trigonal palladium silicide (Pd2Si) (space group P31m), cadmium replacing palladium (11-fold site), substitution level 1/18 by r2SCAN+rVV10 -> substitution energy E_sub 1.15 eV
rhombohedral Ba2Sr2IrS6 (space group R32) by r2SCAN -> mixing enthalpy with respect to R-3c Ba4IrS6 and R-3c Sr4IrS6 14.70 meV atom⁻¹
tetragonal BaAu2AlSn (space group P4/nmm), neutral vacant tin site, pure-element reservoirs, 30-atom supercell by vdW-DF2 (remark: doubtful: it includes the strain energy of another functional's geometry) -> energy of formation -0.37 eV
orthorhombic Ca2ScO3 (space group Immm), (001) face, 19.7 Å thin film by MS0 (remark: doubtful: it includes the strain energy of another functional's geometry) -> E_surf 0.61 J/m²
tetragonal Co2Ni (space group I41/amd), (001) face, 10.3 Å thin film by r2SCAN -> mean nearest-neighbour distance 2.433 Å, distance between the top and bottom atomic planes of the slab 8.525 Å, shortest interatomic distance d_min 2.421 Å
orthorhombic Sc2Co2Zn (space group Immm), (100) face, 7.9 Å thin film by HSE06 -> electronic density of states near the Fermi level (within about 0.2 eV) 0.469 states/eV per atom
LiSc2BiO6 (space group R3), neutral Sc vacancy (site 2 of 2), 40-atom cell by HSE06 -> avg. 1NN radial relaxation around the defect (+ outward, − inward) 0.202 Å, largest host-atom relaxation distance 0.940 Å
Ba3La6CoCu2 (space group P-31m) by PBEsol -> atomic volume 36.0 Å³/atom
cubic Bi5S8 (space group F-43m), neutral vacant sulfur site (4-fold site), 26-atom supercell by r2SCAN -> avg. 1NN radial relaxation around the defect (+ outward, − inward) -0.062 Å, largest host-atom relaxation distance 0.295 Å
tetragonal BaMg6Ag2 (space group P4/mmm) by PBEsol -> heat of formation -0.13 eV/atom
hexagonal SrCuBi (space group P63/mmc), (11-20) face, 4.6 Å thin film by r2SCAN -> mean nearest-neighbour distance 2.739 Å, distance between the top and bottom atomic planes of the slab 2.721 Å, shortest interatomic distance d_min 2.590 Å
monoclinic In5GaP6 (space group Pm) by DSH -> calculated bandgap 1.43 eV